First-principles data

Crystal & Case & Functional & Remark & Net spin on the atom (in its Voronoi cell) [electrons] \\
\hline
4H-carborundum & P atom occupying a C lattice site next to a C vacancy, 4H polytype, charge 0, spin 1/2, on the hexagonal site of C and the quasi-cubic site of C, about Cs symmetry, nucleus: Si with 3 C at 1.90 to 1.92 Å, with the most spin, mean of 2 alike & DD-PBE0 on HSE06 geometries & this charge is never the stable one & 0.222 \\